First-principles data

Y6FeAs2 (space group P-62m)
functional: GGA-PBEsol
volume per atom: 23.5 Å3/atom

bismuth orthoniobate (space group I41/amd, no. 141)
functional: LAK
m_e*: 0.53 m0